Simulation summary

dissociation of adsorbed RuH(PF2)2 into adsorbed Ru(PF2)2 and H on Ru(0001) by harmonic transition-state theory on rev-vdW-DF2 (remark: this method missed its lab check on barriers; no saddle, as the path falls straight to the products) => 200 °C forward rate constant, log10(k/s⁻¹) 13.0, 300 °C forward rate constant, log10(k/s⁻¹) 13.0, 400 °C forward rate constant, log10(k/s⁻¹) 13.0, log10 of the site-normalized backward rate constant in s⁻¹ at unit coverages, 300 °C 11.7
surface reaction CH2CHC(O)CCHC(ads) + O(ads) → CHCHC(O)CCHC(ads) + OH(ads) on Mo(110) by harmonic transition-state theory on rev-vdW-DF2 (remark: this method missed its lab check on barriers) => 200 °C forward rate constant per site at unit coverages, log10(k/s⁻¹) -0.3, 300 °C forward rate constant per site at unit coverages, log10(k/s⁻¹) 2.1, 400 °C forward rate constant per site at unit coverages, log10(k/s⁻¹) 3.8, log10 of the site-normalized backward rate constant in s⁻¹ at unit coverages, 300 °C 6.9